A surface Ge atom (bonded to 3 Ge, and to Sn of the adsorbate; 0.8 Å below the adsorbate-free surface's top heavy atom) beside the adsorbed product of the step Sn(NMe2)4 → Sn(NMe2)3* + NMe2* on bare Ge(100) slab with p(2×2) dimer buckling (0.78 nm⁻² coverage) was studied in HSE06 ΔSCF on r2SCAN+rVV10 geometries (remark: its lab check passed, but had no case like this; a 3p hole stands in for the 3d one; the product may have lower forms), where its Ge 3d5/2 binding energy (referenced to the vacuum level of the adsorbate-free surface, calibrated to one measured line) equals 34.34 eV and its Ge 3d5/2 core-level shift with respect to the substrate line equals 0.51 eV.
Within rev-vdW-DF2, the reaction Ti(CH3)2Cp2* → Ti(CH3)2(Cp)* + (Cp)* on Si-terminated TiSi(210) (axes b < c < a) (remark: DFT didn't follow the whole path; the saddle is mainly another motion than the bond's breaking) is found to have a Ti-C bond length in the transition state (breaking bond) of 2.35 angstrom, a transition-state imaginary-mode wavenumber with immobile slab atoms, sign dropped of 80 cm^-1, a net adsorbate charge at the transition state from Bader analysis of -0.31 e and a ZPE correction to Ea,fwd of -0.12 eV.